At the MACE-MPA-0 (machine-learned potential) level, rhombohedral Sc₂InAlN₄ in R3m (remark: without LO-TO splitting) shows a highest-frequency Γ mode without LO–TO splitting of 637 1/cm.

According to r2SCAN meta-GGA, monoclinic B₈P₅Sb₃ in Pm (remark: without LO-TO splitting) has a highest-frequency Γ mode without LO–TO splitting of 808 1/cm.

At the DFT (PBEsol) level, tetragonal ordered Pt₃Si₀.₅Ge₀.₅ in I4̄2m (remark: without LO-TO splitting) shows a highest-frequency Γ mode without LO–TO splitting of 367 1/cm.

At the PET-OMAD-S (machine-learned potential) level, rhombohedral Pb₄CdSe₅ in R3̄m (remark: without LO-TO splitting) shows a highest-frequency Γ mode without LO–TO splitting of 152 1/cm.

According to DFT (PBEsol), rhombohedral PtZnF₆ in R3̄ (remark: without LO-TO splitting) has a highest-frequency Γ mode without LO–TO splitting of 608 1/cm.

At the Stillinger-Weber (force field) level, Cd2HgSe3 in Cc (remark: without LO-TO splitting) shows a highest-frequency Γ mode without LO–TO splitting of 250 1/cm.

At the r2SCAN+D3(BJ) level, monoclinic AsSCl in P2₁/m (remark: without LO-TO splitting) shows a highest-frequency Γ mode without LO–TO splitting of 365 1/cm.

At the PET-MAD-S 1.6 (machine-learned potential) level, hexagonal Ti₄InAlC₂ in P6̄m2 (remark: without LO-TO splitting) shows a highest-frequency Γ mode without LO–TO splitting of 621 1/cm.